When a (001)-oriented surface of AsPd2Se (P21/c) (t_film = 11.4 Å) is calculated with TM, the density of states within about 0.2 eV of the Fermi energy is 0.472 states/eV per atom.
We ran HSE06 on a (001) film of Nb3WMo2 (about 14 Å thick ({110} on the underlying cubic axes), with Si for the outermost Mo) and found that its density of states within about 0.2 eV of the Fermi energy is 0.575 states/eV per atom.
When the (100) surface of Co2NiAl5 (I4mm) (7.9 Å film) is calculated with r2SCAN, the density of states within about 0.2 eV of the Fermi energy is 0.500 states/eV per atom.
When SrMg2Y (P4/mmm) is calculated with TASK, the density of states within about 0.2 eV of the Fermi energy is 0.779 states/eV per atom and the average electron speed at the Fermi level is 4.005 10⁵ m/s.
We ran AM05 on the (110) surface of AgCu5 (Amm2) (6.7 Å film) and found that its density of states within about 0.2 eV of the Fermi energy is 0.306 states/eV per atom.
We ran PBEsol on a (100)-oriented surface of Mn2PuSi2 (I4/mmm) (t_film = 3.8 Å) (remark: doubtful) and found that its density of states within about 0.2 eV of the Fermi energy is 1.082 states/eV per atom and its DOS spin polarization near E_F is 56.10 %.
We ran PBEsol on a (11-20)-oriented surface of MgPd4ScSn2 (R-3m) (t_film = 4.6 Å) and found that its density of states within about 0.2 eV of the Fermi energy is 0.594 states/eV per atom.
We ran r2SCAN on a (100)-oriented surface of Ag5Pt6 (C2/m) (t_film = 14.7 Å) and found that its density of states within about 0.2 eV of the Fermi energy is 0.738 states/eV per atom.
We ran HISS on the (110) surface of RuCo2GeSi2 (P4mm) (6.1 Å film) and found that its density of states within about 0.2 eV of the Fermi energy is 0.139 states/eV per atom, its DOS spin polarization near E_F is 14.84 % and its largest local magnetic moment (spin contribution) is 1.608 μ_B.
When a (100)-oriented surface of Nb2Pd (I4/mcm) (t_film = 6.3 Å) is calculated with BEEF-vdW, the density of states within about 0.2 eV of the Fermi energy is 1.218 states/eV per atom.
We ran r2SCAN on a (100)-oriented surface of Cu2Hf2Pd (P4/mbm) (t_film = 10.2 Å) and found that its density of states within about 0.2 eV of the Fermi energy is 0.726 states/eV per atom.
We ran HSE06 on a (010)-oriented surface of GaGeLaZn2 (Imm2) (t_film = 8.6 Å) (remark: doubtful) and found that its density of states within about 0.2 eV of the Fermi energy is 0.397 states/eV per atom.